Calculated properties

formula, system, method, remark, result
Rh(EtCp) adsorbed on Rh(111) precovered with 4.0 N per nm², 1.01 nm² cell, RPBE//rev-vdW-DF2, the same calculation in rev-vdW-DF2 missed its lab check on clean surfaces, "E_f [reference phases: Rh(s), CH4(g), H2(g)] 7.48 eV; weakening of adsorption relative to the clean surface (positive if weaker) -0.29 eV"
Ti(N(CH3)2)Cl2 adsorbed on N/Ti-terminated TiN(100), -, rev-vdW-DF2, this method missed its lab check, "formation energy relative to Ti(s), CH4(g), NH3(g), HCl(g) and H2(g) -3.50 eV"
atomic B adsorbed on Ni-terminated δ-Ni2Si(100) (axes b < a < c), -, r²SCAN+rVV10//rev-vdW-DF2, the same calculation in rev-vdW-DF2 missed its lab check, formation energy w.r.t. BH3(g) + H2(g) -0.47 eV
adsorbed Ta(HF)(NH)F2 on ε-TaN(10-11) (N termination), -, RPBE//rev-vdW-DF2, "the same calculation in rev-vdW-DF2 missed its lab check; some starts fell apart, so it may be short-lived", "ΔE_form (ref. Ta(s), HF(g), NH3(g), H2(g)) -4.55 eV"